First-principles data

When a neutral vanadium antisite on the gold site (site 2 of 5) in Au$_{12}$Pd$_3$V in P4/mmm (32-atom cell) is calculated with r²SCAN, the spin polarisation near the Fermi level is 26.27 %, the net spin moment of the cell is 8.92 μB and the largest spin moment on one atom is 2.608 μB. When the (100) surface of Np2Rh2In in P4/mbm (7.5 Å film) is calculated with PET-OMat-S (machine-learned potential), the surface energy is 1.29 J/m2. When a neutral Ge vacancy (site 3 of 6) in SnSiGe2 in Pmm2 (32-atom cell) is calculated with r²SCAN, the mean outward shift of the defect site's first shell of neighbours is -0.131 Å and the largest shift of a host atom is 0.433 Å. When the (001) surface of NiCu3 in Pmmn (8.6 Å film) is calculated with HSE06 (remark: doubtful: it includes the strain energy of another functional's geometry), the surface energy is 1.46 J/m2. We ran HSE06 on Ti substituting for Cu (site 2 of 2) in Cu2ZnGeTe4 in I-4 (1 in 8) and found that its substitution energy is 0.57 eV. When Fe$_3$GaCu$_4$S$_8$ in C2 is calculated with r²SCAN (remark: not the ground state), the volume is 18.3 Å³/atom. When a selenium-on-antimony substitution (SeSb) in Al$_2$Ga$_2$P$_3$Sb in Pm (1 in 4) is calculated with SevenNet-0+D3(BJ) (machine-learned potential), the substitution energy is -1.22 eV. We ran r2SCAN+rVV10 on Rh substituting for Ir in A15 V3Ir in Pm-3n (1 in 8) and found that its substitution energy is 0.77 eV. We ran r²SCAN on an aluminum-on-chromium substitution (AlCr) in Z phase (CrNbN) (1 in 8) and found that its lattice constant a is 3.023 Å, its lattice constant c is 7.349 Å, its mean distance from the doped site to its nearest neighbour is 2.093 Å and its change in volume per atom is 0.825 %. When Al$_2$Fe$_3$Ti in P4/mmm is calculated with EAM (force field), the volume is 13.7 Å³/atom. When SnGe (001) in Pmma (12.3 Å film, hydrogen-capped) is calculated with r²SCAN, the distance between the film's outermost nuclei other than H is 10.51 Å and the shortest distance between two atoms other than H is 2.544 Å. When full-Heusler GaNi$_2$Zr (110) (4.3 Å film) is calculated with HSE06 (remark: doubtful: it includes the strain energy of another functional's geometry), the surface energy is 1.68 J/m2. We ran mBEEF on a neutral copper antisite on the molybdenum site (CuMo) in Al$_6$Cu$_2$Mo in P-3m1 (36-atom cell, from the pure elements) (remark: doubtful: it includes the strain energy of another functional's geometry) and found that its defect formation energy is -0.92 eV. When Rb$_5$KBr$_6$ in Cm is calculated with LDA, the mean electron mass is 0.34 m_e. We ran r²SCAN on an arsenic-on-silicon substitution (As$_{\mathrm{Si}}$) (next to 4 Si, 7 Ti and 1 V) in VTi$_7$Si$_8$ in Pmmm (1 in 16) and found that its density of states within about 0.4 eV of the Fermi level is 0.597 states/eV per atom. When PtPd$_2$Ge$_2$ (100) in Cmc2$_1$ (3.8 Å film) is calculated with HSEsol (remark: doubtful: it includes the strain energy of another functional's geometry), the surface energy is 1.43 J/m2.